First-principles data

optB86b-vdW predicts that tetragonal Au$_2$Mn (I4/mmm, tetragonal) (+2.4% biaxial strain in the (001) plane) has a magnetic moment per atom of 1.33 Bohr magnetons per atom. Measurements on unstrained Au2Mn (tetragonal, I4/mmm) find a saturation moment per atom of 1.16 μB (in a saturating field, field-induced ferromagnetic state, extrapolated to infinite field and 0 K, magnetization).
DFT (PBEsol) predicts that orthorhombic FeMnTa (Amm2, orthorhombic) (-3% uniaxial strain along [100], other dimensions held) has a magnetic moment per atom of 0.03 Bohr magnetons per atom.
AM05 predicts that monoclinic Mn$_3$LiKS$_6$ (C2, monoclinic) (at 12 GPa) has a magnetic moment per atom of 0.08 Bohr magnetons per atom.
DFT (PBE) predicts that rhombohedral Co$_6$FeMo$_6$ (R-3m, rhombohedral) has a magnetic moment per atom of 0.00 Bohr magnetons per atom.
DFT (PBE) gives orthorhombic TiCrCN (Pmmm, orthorhombic) (-1.2% biaxial strain in the (001) plane) a magnetic moment per atom of 0.00 Bohr magnetons per atom.
PBE+D3(BJ) gives monoclinic VGaS$_2$Se$_2$ (Pm, monoclinic) a magnetic moment per atom of 0.05 Bohr magnetons per atom.
DFT (PBEsol) predicts that DyLaNi2C4 (Amm2) (+2.4% biaxial strain in the (001) plane, other dimensions held) has a magnetic moment per atom of 0.58 Bohr magnetons per atom.
DFT (PBEsol) gives hexagonal Sn$_2$NiFe (P6/mmm, hexagonal) a magnetic moment per atom of 0.43 Bohr magnetons per atom.